Pd7Ag2, (10-11)-oriented film, about 11 Å thick ({311} on the underlying cubic axes), with Au for the outermost Ag by PBEsol => density of states within about 0.2 eV of the Fermi level 1.590 states/eV per atom
CeRhP [No. 109] by r2SCAN => volume 19.2 Å³ per atom
Hf4ZrSTe9, neutral vacancy on the Te sublattice (site 4 of 9) in a sheet, 30-atom cell by PBEsol => work function 4.65 eV
CaPt2AlGe [P4/nmm], neutral Ge-on-Al antisite, 30-atom cell by HSE06 => density of states within about 0.4 eV of the Fermi level 0.438 states/eV per atom
B4PAs2Sb [No. 160] by HSE06 => calculated widest gap near the Fermi level 1.166 eV, calculated gap between filled and empty levels 1.166 eV
MgHfZrZn [No. 99], W atom occupying a Hf lattice site, 1 in 8 by HSE06 (remark: doubtful: the cell isn't fully relaxed) => density of states within about 0.4 eV of the Fermi level 0.535 states/eV per atom
Ti2WMn3 [No. 123], Fe atom occupying a Mn lattice site (8-fold site), 8.33% Fe by PBEsol (remark: doubtful) => net spin moment of the cell 0.835 μB, largest spin moment on one atom 0.267 μB
HgGaSbTe [R3m], (11-20) surface, 6.6 Å film by r2SCAN => surface energy 0.32 J/m²
Sr4Mg3Al [P4/mmm], neutral Mg-on-Sr antisite (8-fold site), 32-atom cell by r²SCAN+SOC => density of states within about 0.4 eV of the Fermi level 0.753 states/eV per atom
BaSnS3 [No. 62] by HSE06 => calculated band gap 1.77 eV
chalcopyrite ZnSnAs2 [I-42d] by r2SCAN => lattice constant a 5.871 Å, lattice constant c 11.74 Å [observed: a = 5.851, c = 11.704 Å (chalcopyrite, 298 K)]
RbNiBr3 (10-10) surface [No. 194], 18.8 Å film by optPBE-vdW (remark: not the ground state) => largest spin moment on one atom 1.377 μB
Hf2Pt2Se3Te5 [No. 8], Sb atom occupying a Te lattice site (site 4 of 5), 20% Sb by rVV10 => density of states within about 0.4 eV of the Fermi level 0.296 states/eV per atom
Mo2CoNiSi2 [No. 160] by PET-OMat-S (machine-learned potential) => elastic constant C44 51.75 GPa, Poisson's ratio (Hill average) 0.381, longitudinal speed of sound in a polycrystal 5.829 km/s, transverse speed of sound in a polycrystal 2.552 km/s, elastic Debye temperature 352.9 K
Si4C [No. 141] by MACE-MPA-0 (machine-learned potential) (remark: doubtful: it relaxed to a cell whose proportions differ from the given one's by over 8%) => volume 15.4 Å³ per atom
AgSnGe2Te4 [No. 10] by BEEF-vdW => density of states within about 0.4 eV of the Fermi level 0.408 states/eV per atom
HfPdSi [No. 62], neutral Si antisite on the Pd site, 24-atom cell, from the pure elements by r²SCAN+D3(BJ)-ATM => formation energy 1.96 eV
Ca2AsH [Cmcm], Pb substituting for Ca (12-fold site), 1 in 16 by HSE06 (remark: doubtful: it includes the strain energy of another functional's geometry) => substitution energy 2.78 eV
MgH4O2I2 [No. 12], Se atom occupying an I lattice site, 1 in 6 by BEEF-vdW => net spin moment of the cell 1 μB, largest spin moment on one atom 0.518 μB
Si5C [No. 10], B atom occupying a C lattice site, 1 in 4 by r2SCAN => density of states within about 0.4 eV of the Fermi level 0.135 states/eV per atom
MgGa5 (1 1 0) surface [No. 12], 3.7 Å film by LDA => density of states within about 0.2 eV of the Fermi level 0.507 states/eV per atom
Sc2NO (0 0 1) surface [No. 15], 6.7 Å film by r²SCAN+D3(BJ) => surface energy 1.71 J/m²
MoRu2 [P63/mmc], (0001) surface, 13.0 Å film by PBEsol => density of states within about 0.2 eV of the Fermi level 0.992 states/eV per atom
LaAuCu4 [F-43m], Pt substituting for Au, 1 in 4 by PBEsol => substitution energy -0.16 eV
Cd3HgTe4 [P3m1], (11-20) surface, 6.9 Å film by HSE06 => mean distance to the nearest neighbour 2.781 Å, distance between the film's outermost nuclei 4.983 Å, shortest distance between two atoms 2.751 Å
Sr3Co2O4Cl2, (101)-oriented film, about 8 Å thick by r2SCAN => density of states within about 0.2 eV of the Fermi level 0.148 states/eV per atom, spin polarisation near the Fermi level -66.42 %, largest spin moment on one atom 2.379 μB
Y5CuTe4 [No. 87], Au atom occupying a Cu lattice site, 1 in 4 by HSE06 => density of states within about 0.4 eV of the Fermi level 0.413 states/eV per atom
Fe3Co5 [No. 99], Cr atom occupying a Fe lattice site (site 1 of 3), 1 in 12 by PBEsol (remark: doubtful) => substitution energy 0.72 eV
Mo2GaB [P63/mmc], (11-20) surface, 4.6 Å film by r2SCAN => surface energy 2.78 J/m²
Ta2Si [No. 140], Pb atom occupying a Si lattice site, 1 in 8 by BEEF-vdW => density of states within about 0.4 eV of the Fermi level 0.608 states/eV per atom
In4Ga4N7As [No. 6], Cd atom occupying a Ga lattice site (site 2 of 4), 25% Cd by r2SCAN => lattice constant a 6.108 Å, lattice constant b 3.353 Å, lattice constant c 11.85 Å, mean distance from the doped site to its 4 nearest neighbours 2.306 Å, change in volume per atom 3.767 %
Cs2Cu6S2TeSe [Cm] by PET-OMAD-S (machine-learned potential) => formation energy -0.39 eV per atom